DFT results

DFT (r2SCAN) run on Fr2CdFe(CN)6 in Fm-3m finished: CBM effective mass = 0.63 mₑ
r2SCAN+rVV10 run on Na3Pu2ScSe6 in C2/m finished: CBM effective mass = 17.00 mₑ
DFT (r2SCAN) run on Ba2Co3N2 in Cmce finished: CBM effective mass = 0.91 mₑ
r2SCAN+U run on F2Mn3O4 in C2/m finished: CBM effective mass = 1.30 mₑ
DFT (r2SCAN) run on BiMg2O2(PO4) in Cmcm finished: CBM effective mass = 0.91 mₑ
DFT (r2SCAN) run on H6NaSrY in P3 finished: CBM effective mass = 0.92 mₑ
r2SCAN+rVV10 run on C12H8F12I2N2 in P-1 finished: CBM effective mass = 9.30 mₑ
r2SCAN+U run on BaFe2O4 in Cmc21 finished: CBM effective mass = 48.00 mₑ
DFT (r2SCAN) run on Ag2O9Ti4 in C2/m finished: CBM effective mass = 3.80 mₑ
DFT (r2SCAN) run on CdF9Mg2Tl3 in P-3m1 finished: CBM effective mass = 0.56 mₑ
DFT (r2SCAN) run on BaF6Pd in R-3m finished: CBM effective mass = 2.80 mₑ
r2SCAN+rVV10 run on AlSiTe in R-3m finished: CBM effective mass = 0.69 mₑ
r2SCAN+rVV10 run on Si(NH3)2F4·2NH3 in Cmce finished: CBM effective mass = 0.56 mₑ
r2SCAN+rVV10 run on C19H11N3 in P-1 finished: CBM effective mass = 24.00 mₑ
r2SCAN+rVV10 run on Br6CsGeSb in P312 finished: CBM effective mass = 0.87 mₑ
DFT (r2SCAN) run on O12Ru2Sm5 in C2/m finished: CBM effective mass = 10.00 mₑ